{"formula": "one added water molecule (whole or as two hydroxyls) in amorphous InGaZnO4 of low density (5.53 g/cm³)", "xc": "HSE06 (relaxed in HSE06)", "remark": "a learned potential made the glass; not checked against measurements, and a related check on crystals missed", "standard deviation over sites beside voids of the energy as two hydroxyls less that as the whole molecule [eV]": 0.28}